| Compound | System | Theory | Remark | Result |
|---|---|---|---|---|
| Si₃₀B₈O₇₂ glass (a borosilicate with cation ratio B:Si = 4:15) | reaction Si-O + HF → Si-F + H-O of one molecule with one Si-O bond, for one representative 1.61 Å Si–O bond, attacked Si coordinated by 4 O, leaving O by 2 Si, Si–O–Si angle 148° | r2SCAN+rVV10 | the glass is a bond-switching model | change in zero-point energy on forming the prereaction complex from the gas-phase molecule and the empty glass 0.07 eV; zero-point vibrational energy (ZPVE) correction to the saddle-point energy relative to the free molecule and the gas-free glass 0.02 eV; change in zero-point energy on reaction (from the free molecule and the empty glass) 0.11 eV |
| amorphous organosilicate dielectric (SiCOH) averaging 0.33 methyl groups per silicon atom (simulated as Si₃₀C₁₀O₅₅H₃₀) | reaction Si-O + H2O → Si-OH + H-O of one molecule with one Si-O bond, for one representative 1.6 Å Si–O bond, attacked Si coordinated by 4 O, leaving O by 2 Si, Si–O–Si angle 145° | r2SCAN+rVV10 | the glass is a bond-switching model | change in zero-point energy on forming the prereaction complex from the gas-phase molecule and the empty glass 0.08 eV; zero-point vibrational energy (ZPVE) correction to the saddle-point energy relative to the free molecule and the gas-free glass 0.01 eV; change in zero-point energy on reaction (from the free molecule and the empty glass) 0.12 eV |
| hydrogenated amorphous silicon carbonitride (SiCN:H) with 21% H (modelled as Si46N32C26H28) | reaction Si-H + HF → Si-F + H2 of one molecule with one Si-H bond, at one 1.49 Å bond picked as typical, with the attacked Si bonded to H at 1.49, N at 1.87, C at 1.88 and C at 1.98 Å, and the leaving H to 1 Si | r2SCAN+rVV10 | the glass is a bond-switching model; this glass's gap and easiest reactions may be those of defects | change in zero-point energy on forming the prereaction complex from the gas-phase molecule and the empty glass 0.07 eV; zero-point vibrational energy (ZPVE) correction to the saddle-point energy relative to the free molecule and the gas-free glass -0.04 eV; reaction zero-point correction ΔZPE (vs. free gas and empty glass, by-product outgassed) -0.14 eV |
| hydrogenated amorphous silicon carbide (SiC:H) with 42% H (modelled as Si40C44H60) | reaction Si-C + HF → Si-F + H-C of one molecule with one Si-C bond, at one 1.9 Å bond picked for a low transition state, with the attacked Si bonded to 4 C, and the leaving C to 4 Si at angles of 86°, 121° and 122° to the bond | r2SCAN+rVV10 | the glass is a bond-switching model | change in zero-point energy on forming the prereaction complex from the gas-phase molecule and the empty glass 0.05 eV; zero-point vibrational energy (ZPVE) correction to the saddle-point energy relative to the free molecule and the gas-free glass -0.02 eV; change in zero-point energy on reaction (from the free molecule and the empty glass) 0.10 eV |
| Hf₂Si₂O₅N₂ (amorphous) | reaction Si-N + H2O → Si-OH + H-N of one molecule with one Si-N bond, one typical 1.7 Å Si–N bond, bonded neighbours: 2 O and 2 N for the target Si, 3 Si for the outgoing N, whose back-bonds lie at 122° and 123° to the bond | r2SCAN+rVV10 | a learned potential made the glass; other bonds change too | change in zero-point energy on forming the prereaction complex from the gas-phase molecule and the empty glass 0.09 eV |
| B- and P-doped silica glass with B:P:Si = 3:2:14 (simulated as Si₂₈B₆P₄O₇₅) | reaction B-O + H2 → B-H + H-O of one molecule with one B-O bond, one representative bond, r = 1.35 Å, attacked atom B (neighbors O ×3), leaving atom O (neighbors B ×1, Si ×1, bond angle 149°) | r2SCAN+rVV10 | the glass is a bond-switching model | change in zero-point energy on forming the prereaction complex from the gas-phase molecule and the empty glass 0.08 eV |
| GeO₂ (amorphous) | reaction Ge-O + HF → Ge-F + H-O of one molecule with one Ge-O bond, at one 1.76 Å bond picked as typical, with the attacked Ge bonded to O at 1.75, O at 1.76, O at 1.77 and O at 1.77 Å, and the leaving O to 2 Ge at an angle of 126° to the bond | r2SCAN+rVV10 | a learned potential made the glass | change in zero-point energy on forming the prereaction complex from the gas-phase molecule and the empty glass 0.07 eV |
| MgAl₂O₄ (amorphous) | reaction Al-O + H2O → Al-OH + H-O of one molecule with one Al-O bond, one scissile bond (1.84 Å, chosen for a low TS), attacked Al center bound to 5 O, leaving-group O to 2 Al and 1 Mg at 94° and 141° to the scissile bond | r2SCAN+rVV10 | a learned potential made the glass; other bonds change too | change in zero-point energy on forming the prereaction complex from the gas-phase molecule and the empty glass 0.12 eV; change in zero-point energy on reaction (from the free molecule and the empty glass) 0.11 eV |
| porous OSG low-k dielectric (SiCOH) with Si:CH3 = 3:2 (represented by Si₂₇C₁₈O₄₅H₅₄) | reaction Si-O + HCl → Si-Cl + H-O of one molecule with one Si-O bond, attack at the Si of one SiO3C1 unit, 1.64 Å bond picked for low saddle-point energy, leaving O shared by 2 Si with a bridging angle of 133° | r2SCAN+rVV10 | the glass is a bond-switching model | change in zero-point energy on forming the prereaction complex from the gas-phase molecule and the empty glass 0.05 eV; change in zero-point energy on reaction (from the free molecule and the empty glass) 0.12 eV |
| non-crystalline SiCN hydrogenated to 39 at.% H (cell formula Si₃₆N₂₂C₂₈H₅₄) | reaction Si-N + NH3 → Si-NH2 + H-N of one molecule with one Si-N bond, one 1.77 Å Si-N bond singled out for a low TS, attacked Si center bearing 3 N and 1 C, outgoing N attached to 3 Si with its other bonds 118° and 122° from the one that breaks | r2SCAN+rVV10 | the glass is a bond-switching model | change in zero-point energy on forming the prereaction complex from the gas-phase molecule and the empty glass 0.03 eV; change in zero-point energy on reaction (from the free molecule and the empty glass) 0.10 eV |
| amorphous HfSiO4 | reaction Si-O + H2O → Si-OH + H-O of one molecule with one Si-O bond, at one 1.65 Å bond picked for a low transition state, with the attacked Si bonded to 4 O, and the leaving O to 1 Si and 2 Hf at angles of 102° and 127° to the bond | r2SCAN+rVV10 | a learned potential made the glass; other bonds change too | change in zero-point energy on forming the prereaction complex from the gas-phase molecule and the empty glass 0.13 eV |
| Si₄O₅N₂ (amorphous) | reaction Si-O + H2O → Si-OH + H-O of one molecule with one Si-O bond, attack at the Si of one SiO2N2 unit, 1.65 Å bond picked for low saddle-point energy, leaving O shared by 2 Si with a bridging angle of 91° | r2SCAN+rVV10 | a learned potential made the glass | change in zero-point energy on forming the prereaction complex from the gas-phase molecule and the empty glass 0.13 eV; change in zero-point energy on reaction (from the free molecule and the empty glass) 0.12 eV |